When a free-standing β-Ga2O3 (010) slab (C2/m phase) with 7 cation layers (hkl relative to a 12.2 Å × 3.0 Å × 5.8 Å cell, unpassivated) is calculated with r²SCAN+rVV10 (remark: not checked against measurements; it may have no barrier to the lower form; only metastable), the surface energy (mean of both faces) is 1.94 J/m2, the energy relative to the bulk β (C2/m) phase is 597.0 meV per cation, the excess energy over the most stable geometry identified for the same slab is 31 meV per cation and the magnitude of the vacuum potential step across the slab is 0.19 eV. When a t-ZrO2 (101) slab in vacuum (P42/nmc, 6 cation layers) (hkl relative to a 3.6 Å × 3.6 Å × 5.2 Å cell, unpassivated) is calculated with LDA on r²SCAN+rVV10 geometries (remark: not checked against measurements), the surface energy (mean of both faces) is 1.41 J/m2, the total energy relative to the bulk m-phase (P21/c) is 388.7 meV per cation, the energy of the uncleaved crystal above the bulk monoclinic phase (space group P21/c) is 54.7 meV per cation and the magnitude of the vacuum potential step across the slab is 0.00 eV. When an m-Hf0.5Zr0.5O2 (-111) slab in vacuum (P21/c, 3 cation layers) (lateral cell dimensions optimized, areas counted as cut, Hf and Zr on alternating atomic planes, nothing adsorbed) is calculated with PBEsol on r²SCAN+rVV10 geometries (remark: not checked against measurements), the surface energy (mean of both faces) is 1.07 J/m2, the total energy relative to the bulk m-phase (P21/c) is 489.4 meV per cation and the magnitude of the vacuum potential step across the slab is 0.00 eV. We ran RPBE on rescaled PBEsol geometries on an aluminum(132) slab in No. 225 (off-cut from (111), not reconstructed) (remark: not checked against measurements) and found that its surface energy is 0.90 J/m2. Experimentally, Al (Fm-3m) has a mean surface energy of 1.14 J/m² (in ultra high vacuum or helium). When a substrate-free film of 10 cation layers cut parallel to (11-20) from a wurtzite-type ZnO crystal (P63mc) (uncapped, lattice free to relax in plane, pre-relaxation areas) is calculated with r²SCAN+rVV10 (remark: not checked against measurements), the surface energy (mean of both faces) is 1.35 J/m2, the energy referenced to the bulk hexagonal wurtzite (P63mc) crystal is 244.6 meV per cation and the magnitude of the vacuum potential step across the slab is 0.00 eV. When an m-HfO2 (-111) slab in vacuum (P21/c, 5 cation layers) (NH-for-O exchange at a coverage of 4 per 44 Å² on each surface) is calculated with LDA on r²SCAN+rVV10 geometries (remark: not checked against measurements), the surface energy (mean of both faces, relative to the crystal and free NH3 and H2O at 0 K) is 2.92 J/m2, the ΔE vs. bulk m-phase (P21/c) and free NH3 and H2O at 0 K is 793.5 meV per cation and the reaction energy ΔE per replacement of O with NH on the pristine film, consuming NH3 and releasing H2O (negative if favourable) is 1.034 eV. We ran HSE06 on r²SCAN+rVV10 geometries on a freestanding GaN thin film with (110) surfaces and 7 cation layers derived from the Fm-3m rocksalt structure (without adsorbed species) (remark: not checked against measurements; unsure, as the film's gap is nearly or fully closed in r2SCAN+rVV10; it may have no barrier to the lower form; only metastable) and found that its surface energy (mean of both faces) is 2.10 J/m2 and its energy referenced to the bulk hexagonal wurtzite (P63mc) crystal is 1438.6 meV per cation. We ran one-shot HSE06 on r²SCAN+rVV10 orbitals and geometries on a substrate-free film of 10 cation layers cut parallel to (11-20) from a wurtzite-type AlN crystal (P63mc) (4 H2O(ads) per side per cell, cell area 27 Å²) (remark: the same calculation in r2SCAN+rVV10 missed its lab check) and found that its surface energy (mean of both faces, relative to the crystal and free H2O at 0 K) is -2.02 J/m2 and its average adsorption energy E_ads per H2O molecule, referenced to the clean slab (negative if favourable) is -1.865 eV.